Simulation summary

## electron-impact fragmentation of PtCl2(CO) gas into the cation PtCl(CO)⁺ and the atomic anion Cl⁻
r²SCAN-D4//ωB97X-D3(BJ) results
remark: not checked against measurements
thermodynamic threshold (T = 0 K): 9.04 eV

## aqueous [CrO2F2] complex, singlet tetrahedral complex
B3LYP-D4/C-PCM with no outer waters results
highest vibrational wavenumber in the harmonic approximation: 1101 cm⁻¹

## zinc-blende AlAs (F-43m), Zn on Al's site
HSE06 results
remark: may be too deep; not checked against measurements
(0/−1) thermodynamic transition level above the valence band edge: 0.32 eV
(0/−1) thermodynamic transition level below the conduction band edge: 1.76 eV

## aqueous conversion of [Cu(C2H3O2)(H2O)5]⁺ (octahedral, doublet, ligand bound by 1 carboxyl O) to [Cu(C2H3O2)(H2O)3]⁺ (square pyramidal, doublet, ligand bound by 2 carboxyl O), balanced by liquid water; ligand, in any protonation state: acetate
LC-ωPBE-D3(BJ)/SMD//B3LYP-D4 with no outer waters results
remark: not checked against measurements
standard free energy change ΔG° at 25 °C: -3.4 kJ/mol

## layered hexagonal (held flat) AlN with Ca on 8.33% of the cation sites and Si on 8.33% of the cation sites, clamped to the wurtzite phase's (0001) plane at +1% biaxial strain, one quasi-random Al40Ca4Si4N48 cell
r2SCAN results
remark: not checked against measurements
energy referenced to the wurtzite film: 398.5 meV per formula unit

## β-Si3N4 (P63/m), Zn on Si's site, net spin 1 μB at charge -1 and 0 μB at charge -2
DD-r²SCAN results
(−1/−2) thermodynamic transition level above the valence band edge: 2.08 eV
(−1/−2) thermodynamic transition level below the conduction band edge: 4.87 eV

## rocksalt-structured Al0.75Sc0.25N with substitutional Zr (12.5% of cation sites) and charge-compensating cation vacancies (4.17% of cation sites), 0 GPa, Al28Sc12Zr6N48 quasirandom supercell, single configuration
r2SCAN results
remark: the same calculation in r2SCAN+rVV10 missed its lab check
energy referenced to the wurtzite polymorph: 111.4 meV per formula unit

## ferroelectric orthorhombic hafnium dioxide, Ta at the Hf position, total magnetic moment 1 μB for q = 0 and 2 μB for q = -1
HSE06 results
remark: from an extrapolated curve; such barriers missed their lab check, and real ones can be far lower
classical barrier for electron capture at charge state 0 (configuration-coordinate diagram): 0.01 eV

## H-covered Ge(001)-2×1, with its top layer of Si, reaction H* + H* → H2(g) (recombinative desorption) at the two atoms of one dimer (Si-H and Si-H), surface cell area 2.56 nm²
rev-vdW-DF2//r²SCAN+rVV10 results
remark: not checked against measurements
E_rxn to fully separated products: 1.84 eV
reaction energy ΔE before by-product desorption, products adsorbed: 1.79 eV
energy needed to release the adsorbed product into the gas phase: 0.05 eV

## an isolated pair of neutral Pd and Xe atoms, lowest electronic state found, spin-unrestricted
scalar-relativistic r²SCAN results
⟨S²⟩(R = 1.4 Å): 0.00
⟨S²⟩(R = 1.5 Å): 0.00
⟨S²⟩(R = 1.6 Å): 0.00
⟨S²⟩(R = 1.8 Å): 0.00
⟨S²⟩(R = 2 Å): 0.00
⟨S²⟩(R = 2.2 Å): 0.00

## layered hexagonal (held flat) Al0.75Sc0.25N with Mg on 12.5% of the cation sites and compensating vacancies on 4.17% of the N sites, stress-free, one quasi-random Al30Sc12Mg6N46 cell
r²SCAN+rVV10 results
remark: the same calculation in HSE06 missed its lab check
computed energy gap (counting any defect levels): 0.9 eV

## glassy InGaZnO4, O atom (bonded to 3 Ga; 2.70 Å from the defect) at interstitial H (charge -1; as a hydroxyl; nearest metals Zn at 2.2 Å, Ga at 2.2 Å, Ga at 2.6 Å, Zn at 2.8 Å and In at 3.1 Å)
HSE06 on r²SCAN geometries results
remark: such values missed their lab check; a learned potential made the glass; metals trap two of the electrons, and in HSE06 such forms are almost never as stable as charge +1; includes a lasting rearrangement of the glass
oxygen-17 quadrupolar coupling C_Q: 5.68 MHz